Simulation summary

Task: estimate the HSE06 on r2SCAN geometries result for an O atom (bonded to 2 Ga and 1 Zn; 2.75 Å from the defect) at an O vacancy holding two H (charge +2; as one H on metal and a hydroxyl; the missing O was bonded to 1 In, 1 Ga and 2 Zn; nearest metals Ga at 1.9 Å, Zn at 2.1 Å, Zn at 2.5 Å, In at 2.6 Å and Ga at 3.5 Å) in amorphous InGaZnO4 generated with a cooling rate of 3 K/ps (remark: such values missed their lab check; a learned potential made the glass; includes a lasting rearrangement of the glass).
Answer: quadrupole coupling C_Q of ¹⁷O 4.42 MHz

Q: What does transition-state theory on HSE06-D3(BJ)//r2SCAN+rVV10 give for the reaction Si(nBu)(OH)3 → C4H11O3Si* + H* (by O-H scission, opening one of the surface's Si-O bonds; Si(nBu)(OH)3 = butyltrihydroxysilane) on amorphous SiO2 with 4.1 OH per nm² (1.45 nm² cell, gas at 10 Pa) (remark: r2SCAN+rVV10 missed its lab check on sticking probabilities; one patch of a glass that a learned potential made; the slab has a lower form)?
A: The Arrhenius activation energy of the reaction from the adsorbed state (250 °C) is 0.87 eV, the log10 of the rate constant of the reaction from the adsorbed state in s⁻¹ (250 °C) is 5.0, the log10 of the reverse rate constant in s⁻¹ (250 °C) is 1.7 and the log10 of the forward rate per site in s⁻¹, ignoring the reverse reaction (250 °C) is 2.3.